{"compound": "regular Si-Si bond with added O near the SiO2/Si(001) interface (model 3)", "system": "at a depth of 1.6 Å in the Si from interface 1", "method": "r²SCAN", "remark": "one site in one model; one charge is only metastable; the same calculation in HSE06 missed its lab check", "Fermi energy relative to the Si VBM at which charge states +1 and 0 are equally stable [eV]": -1.43}